| Formula | Space group | System | Theory | Result |
|---|---|---|---|---|
| NiPdRb2H6 | P-3m1 | - | OFR2 | formation energy -0.24 eV/atom |
| PdCo4Pt | P3m1 | - | PBEsol | density of states within about 0.2 eV of the Fermi level 0.831 states/eV per atom; spin polarisation near the Fermi level -56.94 %; largest spin moment on one atom 1.799 μB; orbital moment of the most magnetic element 0.088 μB |
| AlGa4BP6 | P3m1 | - | PET-OMat-S (machine-learned potential) | formation energy -0.32 eV/atom |
| MoHf4 | R-3m | - | PBEsol+DMFT | largest lasting moment of a d shell in the paramagnet 0.087 μB; largest instantaneous moment of a d shell 1.703 μB; mass enhancement of the quasiparticles 1.024 |
| VTi3O8 | Pm | - | PET-OMat-S (machine-learned potential) | bulk modulus 79 GPa |
| SrBa2I6 | P-62m | uniaxially strained by -0.8% along [11-20] | vdW-DF-cx | energy relative to the unstrained cell 0.259 meV/atom; uniaxial stress, positive in tension -0.268 GPa |
| SnAu4GeSb2 | Cmmm | - | r2SCAN | volume 22.2 Å³/atom |
| Pb4SSe2Te | Cmme | - | MN12-SX | calculated band gap 0.90 eV |
| Cr3Mo3W6C7N5 | P1 | ε_biax = -0.5% in the (001) plane | r2SCAN | volume 9.7 Å³/atom |
| WCa2SeO8 | P2/c | uniaxially strained by +2.25% along [100] | r2SCAN | volume 12.9 Å³/atom |
| MnCoHfSi2 | I-4m2 | - | LDA | formation energy -0.69 eV/atom |
| BaSrLiRuO6 | F-43m | - | MACE-MPA-0 (machine-learned potential) | longitudinal speed of sound in a polycrystal 5.052 km/s; transverse speed of sound in a polycrystal 2.688 km/s; elastic Debye temperature 379.8 K |